Simulation summary

| Compound | Symmetry | expt. | Theory | Remark | Formation energy per atom [eV atom⁻¹] |
|---|---|---|---|---|---|
| tetragonal AuIn2 | P4/mmm | AuIn2 (Fm-3m): formation enthalpy = -18 kcal/mol, or -0.26 eV/atom (298.15 K) | optB88-vdW | doubtful: it includes the strain energy of another functional's geometry | -0.10 |
| In2AlNAs2 | P3m1 | - | r2SCAN+SOC | - | -0.31 |
| hexagonal ScHfSnN | P63mc | - | mBEEF | doubtful: it includes the strain energy of another functional's geometry | -1.24 |
| tetragonal Pt3Ni2Cu | P4/mmm | - | PBEsol | - | -0.10 |
| tetragonal La2SrIn | P4/mmm | - | r2SCAN | - | -0.22 |
| cubic LuZr3N4 | Pm-3m | - | PBEsol | - | -1.94 |
| CaLaInSn | F-43m | - | PET-OMat-S (machine-learned potential) | - | -0.58 |
| rhombohedral BaCaCuAl | R3m | - | PBEsol | - | -0.11 |
| trigonal Nb2TiSiC4 | P3m1 | - | PBEsol | - | 0.02 |
| SiGe | P-6m2 | - | PET-MAD-S 1.6 (machine-learned potential) | - | 0.02 |
| monoclinic Rb3Ag2AuCl6 | C2/m | - | HSE06 | - | -1.30 |
| SrSi4O9 | C2 | - | MACE-MPA-0 (machine-learned potential) | - | -2.97 |
| tetragonal Ti5Ru4Al | P4/mmm | - | LDA | doubtful: it includes the strain energy of another functional's geometry | -0.64 |
| monoclinic PdPt3Se4 | C2/m | - | PBEsol | - | -0.14 |
| orthorhombic WSO2 | Cmmm | - | PBEsol | - | -1.22 |
| MgZn2O3 | Imm2 | - | LDA | doubtful: it includes the strain energy of another functional's geometry | -2.09 |
| tetragonal NiAuCu2Sn8 | I4/mmm | - | SevenNet-l3i5 (machine-learned potential) | - | -0.05 |
| tetragonal Zn2SnTe4 | P-42m | - | PET-MAD-S 1.6 (machine-learned potential) | - | -0.40 |
| hexagonal Zr5NbN6 | P-6m2 | - | PBEsol | - | -1.78 |
| tetragonal HfTiIr4Zn2 | P4/mmm | - | r2SCAN+SOC | doubtful: it includes the strain energy of another functional's geometry | -0.81 |
| monoclinic BaAs2Bi | C2/m | - | HSE06 | doubtful: it includes the strain energy of another functional's geometry | -0.61 |
| orthorhombic ScZn2 | Cmmm | - | LDA | doubtful: it includes the strain energy of another functional's geometry | -0.38 |
| orthorhombic VWRhNi | Pmmm | - | RPA@r2SCAN | doubtful: it includes the strain energy of another functional's geometry | -0.14 |
| cubic LaCu4Pd | F-43m | - | PET-MAD-S 1.6 (machine-learned potential) | - | -0.28 |
| cubic Ti3TaO | Pm-3m | - | vdW-DF-cx | - | -1.19 |
| tetragonal MgYNO | P4/mmm | - | r2SCAN | - | -2.35 |
| trigonal YSc2In3N6 | P-3m1 | - | rMS-RPBEl | - | -0.64 |
| rhombohedral Hg2Zn3Se4Te | R3m | - | PET-MAD-S 1.6 (machine-learned potential) | - | -0.56 |
| BaSrBeAs2 | Cmc21 | - | r2SCAN | - | -1.08 |
| orthorhombic AgPt2Cu | Pmmm | - | PBEsol | - | 0.02 |
| tetragonal La3ZnN3 | P4/mmm | - | PET-OMat-S (machine-learned potential) | - | -1.12 |
| rhombohedral Ti2Hf5C7 | R3m | - | PBEsol | - | -0.28 |